Calculated properties

Mn + Mo system (two neutral atoms in free space), lowest state found, head-on (180° c.m. scattering), c.m. energies
functional: scalar-relativistic Hartree-Fock
remark: not checked against measurements
distance of closest approach at 3 eV: 2.058 Å
distance of closest approach at 10 eV: 1.637 Å
distance of closest approach at 30 eV: 1.288 Å
distance of closest approach at 100 eV: 1.008 Å
distance of closest approach at 300 eV: 0.798 Å
distance of closest approach at 1000 eV: 0.595 Å

B + Mo system (two neutral atoms in free space), lowest state found, head-on (180° c.m. scattering), c.m. energies
functional: scalar-relativistic LDA
remark: not checked against measurements
distance of closest approach at 1000 eV: 0.3782 Å
distance of closest approach at 3000 eV: 0.2356 Å

F + Fe system (two neutral atoms in free space), lowest state found, head-on (180° c.m. scattering), c.m. energies
functional: scalar-relativistic LDA
remark: not checked against measurements
distance of closest approach at 1000 eV: 0.3908 Å
distance of closest approach at 3000 eV: 0.2451 Å

He + Kr system (two neutral atoms in free space), lowest state found, head-on (180° c.m. scattering), c.m. energies
functional: scalar-relativistic Hartree-Fock
remark: the same calculation in r2SCAN missed its lab check on noble gases' repulsion below 80 eV
distance of closest approach at 1000 eV: 0.2414 Å
distance of closest approach at 3000 eV: 0.1377 Å

P + Ta system (two neutral atoms in free space), lowest state found, head-on (180° c.m. scattering), c.m. energies
functional: scalar-relativistic r2SCAN
remark: not checked against measurements; lacks spin-orbit coupling, which matters here
distance of closest approach at 1 eV: 1.681 Å
distance of closest approach at 3 eV: 1.629 Å
distance of closest approach at 10 eV: 1.503 Å
distance of closest approach at 30 eV: 1.300 Å
distance of closest approach at 100 eV: 1.040 Å
distance of closest approach at 300 eV: 0.803 Å

V + Tc system (two neutral atoms in free space), lowest state found, head-on (180° c.m. scattering), c.m. energies
functional: scalar-relativistic PBE0
remark: not checked against measurements
distance of closest approach at 1 eV: 1.484 Å
distance of closest approach at 3 eV: 1.436 Å
distance of closest approach at 10 eV: 1.334 Å
distance of closest approach at 30 eV: 1.190 Å
distance of closest approach at 100 eV: 0.987 Å
distance of closest approach at 300 eV: 0.794 Å

an isolated pair of neutral V and Ni atoms, lowest electronic state found, head-on collision, by centre-of-mass energy
functional: scalar-relativistic ωB97M-V
remark: not checked against measurements
distance of closest approach at 1 eV: 1.643 Å
distance of closest approach at 3 eV: 1.518 Å
distance of closest approach at 10 eV: 1.325 Å
distance of closest approach at 30 eV: 1.132 Å
distance of closest approach at 100 eV: 0.909 Å
distance of closest approach at 300 eV: 0.703 Å

F + V system (two neutral atoms in free space), lowest state found, head-on (180° c.m. scattering), c.m. energies
functional: scalar-relativistic r2SCAN
remark: not checked against measurements
distance of closest approach at 300 eV: 0.567 Å
distance of closest approach at 1000 eV: 0.3832 Å
distance of closest approach at 3000 eV: 0.2367 Å

He + Bi system (two neutral atoms in free space), lowest state found, head-on (180° c.m. scattering), c.m. energies
functional: scalar-relativistic r2SCAN
remark: not checked against measurements; lacks spin-orbit coupling, which matters here
distance of closest approach at 1 eV: 2.157 Å
distance of closest approach at 3 eV: 1.683 Å
distance of closest approach at 10 eV: 1.274 Å
distance of closest approach at 30 eV: 0.998 Å
distance of closest approach at 100 eV: 0.721 Å

Hg + Pb system (two neutral atoms in free space), lowest state found, head-on (180° c.m. scattering), c.m. energies
functional: scalar-relativistic CCSD(T)
remark: not checked against measurements
distance of closest approach at 300 eV: 1.076 Å

H + Ca system (two neutral atoms in free space), lowest state found, head-on (180° c.m. scattering), c.m. energies
functional: scalar-relativistic MP2
remark: not checked against measurements
distance of closest approach at 1 eV: 1.361 Å
distance of closest approach at 3 eV: 1.218 Å
distance of closest approach at 10 eV: 0.952 Å
distance of closest approach at 30 eV: 0.679 Å
distance of closest approach at 100 eV: 0.4449 Å
distance of closest approach at 300 eV: 0.2725 Å

an isolated pair of neutral H and I atoms, lowest electronic state found, head-on collision, by centre-of-mass energy
functional: scalar-relativistic Hartree-Fock
remark: not checked against measurements
distance of closest approach at 1000 eV: 0.2085 Å
distance of closest approach at 3000 eV: 0.1113 Å

Cs + Os system (two neutral atoms in free space), lowest state found, head-on (180° c.m. scattering), c.m. energies
functional: scalar-relativistic r2SCAN
remark: not checked against measurements
distance of closest approach at 300 eV: 1.021 Å
distance of closest approach at 1000 eV: 0.765 Å
distance of closest approach at 3000 eV: 0.564 Å

an isolated pair of neutral Mn and Re atoms, lowest electronic state found, head-on collision, by centre-of-mass energy
functional: scalar-relativistic r2SCAN
remark: not checked against measurements; lacks spin-orbit coupling, which matters here
distance of closest approach at 1 eV: 1.694 Å
distance of closest approach at 3 eV: 1.584 Å
distance of closest approach at 10 eV: 1.428 Å
distance of closest approach at 30 eV: 1.257 Å
distance of closest approach at 100 eV: 1.043 Å

Na + Ar system (two neutral atoms in free space), lowest state found, head-on (180° c.m. scattering), c.m. energies
functional: scalar-relativistic CCSD(T)
remark: not checked against measurements
distance of closest approach at 1 eV: 2.124 Å
distance of closest approach at 3 eV: 1.824 Å
distance of closest approach at 10 eV: 1.509 Å
distance of closest approach at 30 eV: 1.205 Å
distance of closest approach at 100 eV: 0.841 Å
distance of closest approach at 300 eV: 0.604 Å

Sb + Pt system (two neutral atoms in free space), lowest state found, head-on (180° c.m. scattering), c.m. energies
functional: scalar-relativistic LDA
remark: not checked against measurements; lacks spin-orbit coupling, which matters here
distance of closest approach at 1 eV: 1.843 Å
distance of closest approach at 3 eV: 1.792 Å
distance of closest approach at 10 eV: 1.674 Å
distance of closest approach at 30 eV: 1.501 Å
distance of closest approach at 100 eV: 1.256 Å

Si + Sn system (two neutral atoms in free space), lowest state found, head-on (180° c.m. scattering), c.m. energies
functional: scalar-relativistic CCSD(T)
remark: not checked against measurements
distance of closest approach at 1000 eV: 0.549 Å
distance of closest approach at 3000 eV: 0.3714 Å

Ti + Sn system (two neutral atoms in free space), lowest state found, head-on (180° c.m. scattering), c.m. energies
functional: scalar-relativistic Hartree-Fock
remark: not checked against measurements
distance of closest approach at 1 eV: 2.245 Å
distance of closest approach at 3 eV: 2.078 Å
distance of closest approach at 10 eV: 1.766 Å
distance of closest approach at 30 eV: 1.451 Å
distance of closest approach at 100 eV: 1.133 Å
distance of closest approach at 300 eV: 0.850 Å

Ca + Pt system (two neutral atoms in free space), lowest state found, head-on (180° c.m. scattering), c.m. energies
functional: scalar-relativistic CCSD(T)
remark: not checked against measurements; lacks spin-orbit coupling, which matters here
distance of closest approach at 1 eV: 1.756 Å
distance of closest approach at 3 eV: 1.681 Å
distance of closest approach at 10 eV: 1.528 Å
distance of closest approach at 30 eV: 1.331 Å
distance of closest approach at 100 eV: 1.081 Å

P + Cr system (two neutral atoms in free space), lowest state found, head-on (180° c.m. scattering), c.m. energies
functional: scalar-relativistic MP2
remark: not checked against measurements
distance of closest approach at 1 eV: 1.716 Å
distance of closest approach at 3 eV: 1.609 Å
distance of closest approach at 10 eV: 1.391 Å
distance of closest approach at 100 eV: 0.905 Å
distance of closest approach at 300 eV: 0.687 Å
distance of closest approach at 1000 eV: 0.4537 Å

Mg + Cr system (two neutral atoms in free space), lowest state found, head-on (180° c.m. scattering), c.m. energies
functional: scalar-relativistic Hartree-Fock
remark: not checked against measurements
distance of closest approach at 1 eV: 2.327 Å
distance of closest approach at 3 eV: 1.946 Å
distance of closest approach at 10 eV: 1.516 Å
distance of closest approach at 30 eV: 1.197 Å
distance of closest approach at 100 eV: 0.905 Å
distance of closest approach at 300 eV: 0.637 Å

Sc + Ta system (two neutral atoms in free space), lowest state found, head-on (180° c.m. scattering), c.m. energies
functional: scalar-relativistic MP2
remark: not checked against measurements; lacks spin-orbit coupling, which matters here; far from CCSD(T), as second order isn't enough
distance of closest approach at 1 eV: 1.731 Å
distance of closest approach at 3 eV: 1.641 Å
distance of closest approach at 10 eV: 1.489 Å
distance of closest approach at 30 eV: 1.303 Å

an isolated pair of neutral Sc and Ba atoms, lowest electronic state found, head-on collision, by centre-of-mass energy
functional: scalar-relativistic PBE0
remark: not checked against measurements
distance of closest approach at 1 eV: 2.297 Å
distance of closest approach at 3 eV: 2.068 Å
distance of closest approach at 10 eV: 1.772 Å
distance of closest approach at 30 eV: 1.481 Å
distance of closest approach at 100 eV: 1.152 Å
distance of closest approach at 300 eV: 0.874 Å

Ni + Au system (two neutral atoms in free space), lowest state found, head-on (180° c.m. scattering), c.m. energies
functional: scalar-relativistic Hartree-Fock
remark: not checked against measurements
distance of closest approach at 1 eV: 2.033 Å
distance of closest approach at 3 eV: 1.896 Å
distance of closest approach at 10 eV: 1.656 Å
distance of closest approach at 30 eV: 1.409 Å
distance of closest approach at 100 eV: 1.121 Å
distance of closest approach at 300 eV: 0.880 Å